Simulation summary

r2SCAN+D3(BJ) gives the point defect N_{O} (site 3 of 3) in Sn3GeO8 (Immm) (1 out of 16) (remark: doubtful) a M_tot per cell of 1 μB.
LDA predicts that the point defect V_{P}⁰ (next to 1 Cu and 3 Zn) in YCuZnP2 (P3m1) (simulation box of 30 atoms) (remark: doubtful) has a M_tot per cell of 0.011 μB and a max. atomic spin moment ms of 0.001 μB.
r2SCAN+rVV10 gives the point defect V_{Zn}⁰ (site 3 of 3) in MgZnO2 (P3m1) (simulation box of 48 atoms) a M_tot per cell of 2 μB and a max. atomic spin moment ms of 0.276 μB.
AM05 predicts that the point defect Bi_{Mn} in MnAl2O4 spinel (Fd-3m) (1 out of 8) has a M_tot per cell of 4.001 μB and a max. atomic spin moment ms of 4.320 μB.